DFT results

| formula | space group | case | method | result | measured |
|---|---|---|---|---|---|
| CHfW | - | (11$\bar{2}$0)-oriented slab, ≈8 Å thick, Hf → Ta substitution at the outermost Hf sites | vdW-DF-cx | electronic density of states near the Fermi level (within about 0.2 eV) 0.594 states/eV per atom | - |
| Hf$_{2}$N$_{8}$Si$_{3}$Zr | P1 | neutral N-site vacancy (V$_\text{N}$) (site 8 of 8), supercell of 28 atoms | GGA-PBEsol | mean outward relaxation of the nearest neighbours around the defect -0.085 Å; largest displacement of a host atom 0.163 Å | - |
| cubic gallium arsenide(110) slab | - | 12.2 Å thin film | HSE06@PBE | E$_{vac}$ − E$_{CBM}$ 3.8 eV | electron affinity 4.07 eV (single crystal, (110) face, photoelectric threshold minus gap) |
| Li2MgMn3O8 | R-3m | neutral H interstitial, 28-atom cell | GGA-PBE | theoretical maximum gap around the Fermi energy 0.827 eV; theoretical E$_{gap}$ (HOMO-LUMO) 0.000 eV | - |